First-principles data

DFT-r2SCAN run on MnNi₄Pt₄ in No. 139 finished: magnetic moment per atom = 0.9 μB per atom
r²SCAN+rVV10 run on YAuSb in No. 156, Mössbauer hyperfine parameters of 121Sb finished: isomer shift (IS) at the Sb site relative to InSb = 1.39 mm/s, quadrupole coupling eQV_zz at the Sb site = 1.80 mm/s, principal component of the electric field gradient at the antimony site = -4.12 ×10²¹ V/m², asymmetry parameter η of the Sb EFG tensor = 0.00
r²SCAN+U+rVV10 shifted to the HSE06 gap run on K2MnSnI6 in R-3 finished: long-wavelength index of refraction = 2.21, ε∞ = 4.87, index of refraction n for 589 nm light = 2.40, double refraction at long wavelengths = 0.028, birefringence at a wavelength of 589 nm = 0.033, direct absorption onset at α = 1 μm⁻¹ = 2.82 eV
DFT-r2SCAN run on La₄CoAu₂ in No. 12 finished: elastic constant C44 = 12.3 GPa, elastic constant C55 = 19.0 GPa, elastic constant C66 = 14.6 GPa, elastic constant C15 = -1.9 GPa, elastic constant C25 = -2.1 GPa, elastic constant C35 = 5.1 GPa
DFT-r2SCAN run on Na₂HgZnF₈ in No. 2 finished: effective mass of electrons at an angle of 13° to [101̄] = 18 m_0
DFT-r2SCAN run on Na₂PdF₄ in No. 14 finished: energy separation ΔE to the next valence band = 0.00 eV
r²SCAN+rVV10 run on Rb₂K₃NaCl₆ in No. 12 finished: Bader volume averaged over Rb sites = 27.5 Å^3, Bader volume averaged over K sites = 21.5 Å^3, Bader volume averaged over Na sites = 10.5 Å^3, Bader volume averaged over Cl sites = 39.1 Å^3
DFT-r2SCAN run on MgAg₁₂In₆ in No. 148 finished: closest Mg–Ag contact distance = 2.76 angstrom, closest Ag–In contact distance = 2.86 angstrom
DFT-r2SCAN run on Ti₄Mn₃Cu in No. 123 finished: bulk resistivity times mean free path along the axis where the product is largest = 15.8 ×10⁻¹⁶ Ω m², charge-current spin polarization Pj = -3 %
r²SCAN+rVV10 run on Tl₄SrCl₆ in No. 167 finished: Cl NQCC (absolute value) = 2.82 MHz, max. NQR freq. (Cl) = 1.49 MHz
DFT-r2SCAN run on SrCr₅Se₈ in No. 8 finished: elastic constant C46 = 2.8 GPa
DFT-HSE06 run on BaNiPaS3 in Cmcm finished: calculated energy band gap = 0.6 eV
DFT-HSE06 run on Cs₂K₂RuO₄ in No. 12 finished: calculated energy band gap = 2.0 eV
DFT-r2SCAN run on MgTiPt4Zn2 in P4/mmm finished: unscreened Drude plasma frequency ħω_p = 5.21 eV, lowest of the three principal unscreened plasma energies = 1.97 eV, energy of the lowest plasmon mode = 18.25 eV, percentage of solar radiation absorbed by an opaque slab = 40 %, visible transmittance T_vis at a film thickness of 10 nm = 25 %, hyperbolic bandwidth = 0.24 eV
DFT-r2SCAN run on Ti3Mn2Ga in P4/mmm finished: elastic constant C11 = 312 GPa, elastic constant C12 = 91.0 GPa, elastic constant C13 = 109 GPa, elastic constant C33 = 255 GPa, elastic constant C44 = 64.0 GPa, elastic constant C66 = 80.4 GPa
GW (G0W0 from r²SCAN) run on PtSnS₄ in No. 10 finished: calculated energy band gap = 1.9 eV